DFT results

Q: What does HSE06+D3(BJ) give for triclinic C14H18Br2N2Pd in P-1, #2 (6 GPa)?
A: The calculated energy gap is 3.84 eV.

Q: What does HSE06 hybrid DFT give for orthorhombic Sr3C in Cmme, #67?
A: The density of electronic states g(E) within roughly 0.2 eV on either side of the Fermi level is 0.722 states/eV per atom.

Q: What does PET-MAD-S 1.6 (machine-learned potential) give for monoclinic Sn2Te5 in C2/m, #12?
A: The VRH shear modulus G is 10.40 GPa, the polycrystalline Young's modulus (Hill) is 25.24 GPa, the Poisson's ratio νH in the Hill approximation is 0.214, the vL (polycrystal) is 2.241 km s⁻¹, the transverse wave speed cT in a polycrystalline solid is 1.352 km s⁻¹ and the Debye temperature from elastic wave velocities is 134.2 K.

Task: estimate the r2SCAN meta-GGA result for TiFeNiAl in F-43m (remark: doubtful).
Answer: bulk elastic modulus 171 GPa

Task: estimate the r2SCAN meta-GGA result for tetragonal TaZnTl2 in P4/mmm, #123.
Answer: density of electronic states g(E) within roughly 0.2 eV on either side of the Fermi level 0.601 states/eV per atom and average vF 5.290 10⁵ m/s

Q: What does SevenNet-l3i5 (machine-learned potential) give for monoclinic LaYAg3Zn in Cm, #8 ((100) in-plane biaxial strain of +1%)?
A: The mean atomic volume is 23.3 Å³/atom.

Q: What does DFT (PBEsol) give for tetragonal ScHfBi in P4/nmm, #129?
A: The mean atomic volume is 23.3 Å³/atom.

Q: What does PBEsol+SOC give for tetragonal CoPtAs in P4/nmm, #129 (fixed CoNiAs cell)?
A: The calculated energy gap is 0.00 eV.